Computed values

Task: estimate the r²SCAN+rVV10 with HSE06 band edges result for Fm-3m Li2Se(111) on R-3m Bi2Te3(0001).
Answer: valence band offset of the film with respect to the substrate -0.03 eV and conduction band offset of the film with respect to the substrate 3.56 eV

Task: estimate the r²SCAN + spin-orbit coupling result for mobile holes (h⁺) in CsTh2(PO4)3 (No. 15).
Answer: thermopower at room temperature for a doping level of 1e+21 cm⁻³ 103 μV/K

Q: What does r²SCAN+rVV10 shifted to the HSE06 gap give for SrHgCl6 (P-1)?
A: The Abbe number V_d is 9.5.

Q: What does DFT (r2SCAN) give for AuIn2S3Cl (No. 166)?
A: The principal component of the electric field gradient at the gold site is 40.7 ×10²¹ V/m², the Au-site field-gradient asymmetry parameter is 0.00, the magnitude of the Au quadrupole coupling constant is 539 MHz and the position of the highest-frequency peak in the gold NQR spectrum is 269 MHz.

Q: What does r²SCAN + spin-orbit coupling give for MnInGaO4 (No. 74)?
A: The anisotropy energy E_ani is 0.0067 meV per magnetic atom.

Q: What does HSE06 + spin-orbit coupling give for electron carriers in CsPdCl3 (No. 72)?
A: The (S²σ/τ)_max at T = 600 K is 13 ×10¹⁰ W/(m K² s) and the (S²σ/τ)_max at T = 900 K is 12 ×10¹⁰ W/(m K² s).

Task: estimate the r²SCAN + spin-orbit coupling result for Ti2NbFe9 (No. 166).
Answer: orbital moment per Ti atom (M ∥ c) -0.018 Bohr magnetons, m_orb(Ti) for M ∥ a -0.021 Bohr magnetons and m_orb(Nb) for M ∥ a -0.007 Bohr magnetons

Task: estimate the DFT (r2SCAN) result for Na4AgAuAs2 (No. 12).
Answer: principal component of the electric field gradient at the gold site -47.9 ×10²¹ V/m², Au-site field-gradient asymmetry parameter 0.40, magnitude of the Au quadrupole coupling constant 633 MHz and position of the highest-frequency peak in the gold NQR spectrum 325 MHz

Task: estimate the r²SCAN+U result for LaCoIrO6 (No. 149).
Answer: root-mean-square displacement of oxygen along the c axis at 298 K 0.094 Å and √⟨u_⊥c²⟩ of O at 298 K 0.087 Å

Q: What does DFT (r2SCAN) give for Sc2N (R-3m)?
A: The total magnetic moment per atom is 0.00 Bohr magnetons per atom.

Q: What does DFT (r2SCAN) give for Pt5TlSi (No. 123)?
A: The principal component of the electric field gradient at the silicon site is 0.26 ×10²¹ V/m².

Q: What does r²SCAN + spin-orbit coupling give for V2WMn3 (No. 123)?
A: The anisotropy energy E_ani is -0.19 meV per magnetic atom.

Task: estimate the r²SCAN with HSE06 band edges result for the point defect Co_{Ir} in IrV3O9 (No. 15).
Answer: (0/1−) defect level above the top of the valence band 0.39 eV

Task: estimate the r²SCAN with HSE06 band edges result for the point defect Mn_{Ta} in Bi3TaO7 (No. 2) (site 1b at 0 0 0.5, in the growth that favours it most) (remark: further charges may be stable).
Answer: ΔE_f(q = +1) with the Fermi energy at the VBM 1.25 eV

Q: What does r²SCAN with HSE06 band edges give for the point defect Nb_{Ta} in Ta2O5 (No. 8) (site 2a at 0.48 0 0.45) (remark: further charges may be stable)?
A: The (0/1−) defect level below the bottom of the conduction band is 0.41 eV.

Task: estimate the r²SCAN with HSE06 band edges result for the point defect Hf_{Y} in β-YF3 (in the growth that favours it most).
Answer: formation energy ΔE_f with the Fermi level at the center of the bandgap -1.38 eV

Task: estimate the DFT (r2SCAN) result for Au2GeSb (No. 166).
Answer: principal component of the electric field gradient at the gold site 1.16 ×10²¹ V/m², Au-site field-gradient asymmetry parameter 0.00, magnitude of the Au quadrupole coupling constant 15.3 MHz and position of the highest-frequency peak in the gold NQR spectrum 7.64 MHz

Q: What does DFT (r2SCAN) give for Fe2Pd8Au (No. 71)?
A: The principal component of the electric field gradient at the gold site is -1.31 ×10²¹ V/m², the Au-site field-gradient asymmetry parameter is 0.98, the magnitude of the Au quadrupole coupling constant is 17.3 MHz and the position of the highest-frequency peak in the gold NQR spectrum is 9.94 MHz.

Q: What does DFT (r2SCAN) give for SrGeS2 (No. 26)?
A: The r.m.s. amplitude of vibration of strontium parallel to the a axis at 298 K is 0.091 Å, the RMS atomic displacement (Sr, b axis, 298 K) is 0.094 Å, the root-mean-square displacement of strontium along the c axis at 298 K is 0.113 Å, the r.m.s. amplitude of vibration of germanium parallel to the a axis at 298 K is 0.112 Å, the RMS atomic displacement (Ge, b axis, 298 K) is 0.115 Å and the root-mean-square displacement of germanium along the c axis at 298 K is 0.091 Å.

Task: estimate the r²SCAN+rVV10 with HSE06 band edges result for an orthorhombic BiInO3(100)/cubic CdTe(110) heterostructure (remark: this method missed its lab check).
Answer: conduction band offset of the film with respect to the substrate 0.72 eV

Task: estimate the r²SCAN + spin-orbit coupling result for Ti5FeNi4 (No. 123).
Answer: magnetocrystalline anisotropy energy per unit volume -0.052 MJ/m³ and anisotropy energy E_ani -0.014 meV per magnetic atom

Task: estimate the r²SCAN+rVV10 result for tetragonal AgInSe2(101) on top of tetragonal ZnSnAs2(101), fit 2.
Answer: interface dipole 0.46 eV

Task: estimate the r²SCAN+U result for Ni2MnTi3(PO4)6 (No. 146).
Answer: Ni RMS displacement per axis at 0 K 0.044 Å, Mn RMS displacement per axis at 0 K 0.043 Å, Ti RMS displacement per axis at 0 K 0.038 Å, P RMS displacement per axis at 0 K 0.039 Å and O RMS displacement per axis at 0 K 0.059 Å

Q: What does HSE06 + spin-orbit coupling give for CdAl4As4Se (R3m)?
A: The Seebeck coefficient S (undoped, DOS scattering, 900 K) is -638 μV/K.